Simulation summary

When gaseous Ir(OMe)2 (name: dimethoxoiridium) is calculated with ωB97X-D3(BJ) (remark: a ground state's spin is unsure), the Hirshfeld charge on Ir is 0.10 e, the stockholder (Hirshfeld) charge per MeO ligand is -0.05 e, the Hirshfeld spin population on the Ir atom is 0.75 and the ρ_spin(Hirshfeld) per OMe ligand is 0.13.
When gaseous IrI3 (name: iridium triiodide) is calculated with ωB97X-D3(BJ) (remark: a ground state's spin is unsure), the Hirshfeld charge on Ir is 0.10 e and the Hirshfeld charge on each I atom is -0.03 e.